Computed values

AuZn2 (space group Cmcm) by r²SCAN => small-sphere absorption in water over the 400–700 nm range 13 μm²/μm³, small-sphere absorption in water over the 700–1350 nm range 2.8 μm²/μm³
ScMnRu (space group Imma) by r²SCAN => absolute value of eQV_zz/h at the manganese nucleus 42.8 MHz, highest ν_NQR(Mn) 12.2 MHz, V_zz at the Ru nucleus -4.05 ×10²¹ V/m², EFG asymmetry parameter η at the Ru site 0.43, absolute value of eQV_zz/h at the ruthenium nucleus 45.0 MHz, highest ν_NQR(Ru) 13.1 MHz
Ba2CaSnTe4 (space group P2/m) by r2SCAN+rVV10 => elastic tensor component C11 65.1 GPa, elastic tensor component C12 19.4 GPa, elastic tensor component C13 29.3 GPa, elastic tensor component C22 62.2 GPa, elastic tensor component C23 28.2 GPa, elastic tensor component C33 55.2 GPa
Sc6IrZn3 (space group P21/m) by r²SCAN => n(Sc 3d) per atom summed over filled states 2.0, centre of gravity of the occupied Sc 3d states with respect to the Fermi energy -1.65 eV, n(Ir 5d) per atom summed over filled states 8.1, centre of gravity of the occupied Ir 5d states with respect to the Fermi energy -3.16 eV, n(Zn 3d) per atom summed over filled states 9.9, centre of gravity of the occupied Zn 3d states with respect to the Fermi energy -7.20 eV
Mg4Pd2In5 (space group P2/m) by r²SCAN => Re ε_r at 633 nm wavelength -28, imaginary part of the relative permittivity at 633 nm 19
RbSrF3 (space group P4/mbm) by r²SCAN => energy spacing of the two uppermost valence bands 0.00 eV
CsMnSb (space group P4/nmm) by r²SCAN => site-averaged Mn spin moment (incl. induced contributions) 4.75 μ_B
LaHf2Zn9 (space group R-3m) by r²SCAN => n(La 5d) per atom summed over filled states 3.3, centre of gravity of the occupied La 5d states with respect to the Fermi energy -2.31 eV, n(La 4f) per atom summed over filled states 0.2, centre of gravity of the occupied La 4f states with respect to the Fermi energy -1.49 eV, n(Hf 5d) per atom summed over filled states 3.6, centre of gravity of the occupied Hf 5d states with respect to the Fermi energy -1.72 eV
TbOs2Si2 (space group I4/mmm) by r²SCAN => ħω_p (intraband, unscreened) 4.84 eV, lowest unscreened intraband plasma energy over electric-field directions 4.36 eV, lowest plasmon frequency 20.88 eV, solar absorptivity of the opaque material 47 %, visible light transmittance of a 10 nm film 44 %, hyperbolic spectral bandwidth Δ(ħω) 0.00 eV
La2FeAuN (space group P4/mmm) by r²SCAN => mean Bader atomic volume of lanthanum 21.7 Å^3, mean Bader atomic volume of iron 17.0 Å^3, mean Bader atomic volume of gold 31.1 Å^3, mean Bader atomic volume of nitrogen 13.0 Å^3
MgCd2ZnO4 (space group Imma) by r²SCAN => G-modulus 65.0 GPa, elastic modulus (E) 172 GPa, ν 0.32, density 6.98 g/cm^3, incompressibility K 161 GPa, universal anisotropic index 0.16
La4In2O (space group I4/mmm) by r²SCAN => reflectivity at 450 nm 47 %, reflectivity at 550 nm 47 %, reflectivity at 633 nm 50 %, reflectivity at 650 nm 51 %
Cu7Zn (space group Fm-3m) by r²SCAN => G-modulus 51.4 GPa, elastic modulus (E) 139 GPa, ν 0.35, density 9.07 g/cm^3, incompressibility K 156 GPa, universal anisotropic index 2.4
NpO2(NO3)2·3H2O (space group P-1) by r2SCAN+rVV10 => mean Bader atomic volume of neptunium 14.4 Å^3, mean Bader atomic volume of nitrogen 5.5 Å^3, mean Bader atomic volume of hydrogen 1.8 Å^3, mean Bader atomic volume of oxygen 15.4 Å^3
Ir2FeGa (space group P4/mmm) by r²SCAN => worst-axis resistivity scaling figure of merit ρ_0 × λ 27.2 ×10⁻¹⁶ Ω m², transport spin polarisation 18 %
Li3VSe4 (space group P-43m) by r2SCAN+rVV10 => formation enthalpy -1.1 eV atom⁻¹
Y3RuN (space group Cmcm) by r²SCAN => density of states at the Fermi level 0.41 per eV per atom
Rb2KEuCl6 (space group R-3m) by r2SCAN+rVV10 => ΔE_hull 74 meV atom⁻¹, cohesive energy of the solid 3.59 eV atom⁻¹, density 2.69 g/cm^3
LaAg2O4 (space group I41/a) by r²SCAN => theoretical min. direct gap 0.56 eV
Pb4SnTeS4 (space group R3m) by r2SCAN+rVV10 => ΔE_hull 28 meV atom⁻¹, cohesive energy of the solid 3.65 eV atom⁻¹, density 7.34 g/cm^3, formation enthalpy with spin-orbit coupling -0.486 eV atom⁻¹
Sr2Rh3CuSb4 (space group P-4m2) by r²SCAN => nearest-neighbour bond length d(Rh–Sb) 2.63 Å, nearest-neighbour bond length d(Cu–Sb) 2.66 Å, nearest-neighbour bond length d(Sr–Rh) 3.45 Å
LaRu2AlC (space group Cmcm) by r²SCAN => V_zz at the La nucleus -6.97 ×10²¹ V/m², EFG asymmetry parameter η at the La site 0.63, absolute value of eQV_zz/h at the lanthanum nucleus 34.7 MHz, highest ν_NQR(La) 7.13 MHz, V_zz at the Ru nucleus 3.10 ×10²¹ V/m², EFG asymmetry parameter η at the Ru site 0.84
Ti5Rh (space group Cmmm) by r²SCAN => plasma energy ħω_p 2.70 eV, rms Fermi velocity ⟨v_F²⟩^(1/2) 2.24 ×10⁵ m/s, figure of merit ρ_0λ 17.0 ×10⁻¹⁶ Ω m², ħω_p,min 2.52 eV, maximum plasma frequency 2.99 eV, resistivity scaling figure of merit ρλ for the best axis 14.1 ×10⁻¹⁶ Ω m²
MnNb3(PO4)6 (space group P1) by r2SCAN+U => VB effective density of states at 300 K 4.4e+20 per cm³, VB1–VB2 splitting in the spin channel of the VBM 1.00 eV, absolute energy difference between the majority- and minority-spin VBMs 1.05 eV
Y2PdZn (space group P4/mmm) by r²SCAN => nearest-neighbour bond length d(Y–Pd) 3.03 Å, nearest-neighbour bond length d(Y–Zn) 3.08 Å
CaNi4In2 (space group I4/mcm) by r²SCAN => worst-axis resistivity scaling figure of merit ρ_0 × λ 23.4 ×10⁻¹⁶ Ω m²
PaAs2 (space group P4/nmm) by r²SCAN => ε_2^inter(3 eV) 15, ε_2^inter(5 eV) 10
IrPt6Zn (space group C2/m) by r²SCAN => plasma energy ħω_p 3.72 eV, rms Fermi velocity ⟨v_F²⟩^(1/2) 2.55 ×10⁵ m/s, figure of merit ρ_0λ 10.4 ×10⁻¹⁶ Ω m², ħω_p,min 3.59 eV, maximum plasma frequency 3.85 eV, resistivity scaling figure of merit ρλ for the best axis 9.47 ×10⁻¹⁶ Ω m²
Hf3NbAl2 (space group P-3m1) by r²SCAN => 5d-projected local density of states at the Fermi level per eV per hafnium atom 0.94, 4d-projected local density of states at the Fermi level per eV per niobium atom 1.25, 3p-projected local density of states at the Fermi level per eV per aluminum atom 0.25
La6NiIr3 (space group P21/m) by r²SCAN => mean atomic volume 29 Å^3/atom
Hf4ZrC5 (space group I4/m) by r²SCAN => nearest-neighbour bond length d(Hf–C) 2.31 Å, nearest-neighbour bond length d(Zr–C) 2.33 Å
KVHBP2O9 (space group P-1) by HSE => theoretical min. direct gap 3.23 eV